First-principles data

α-cristobalite SiO2(101) with 4.9 single silanols per nm², band of the bend of CH bonded to two C and Hf (the 5th highest in wavenumber of 5 such; 3 modes per cell) at the reacting site after the step O-Hf(C5H5)(NMe2)(OH)* + H2O → O-Hf(C5H5)(OH)2* + HNMe2 (earlier: HfCp(NMe2)3 binds at O-H and loses NMe2 as HNMe2, then H2O replaces the grafted group's NMe2 with OH, releasing HNMe2), 1.6 nm² cell by GGA-PBEsol (remark: not checked against measurements; the product may have lower forms; rough, from few k-points) → infrared intensity per cell, sum of the two in-plane polarizations 81 km/mol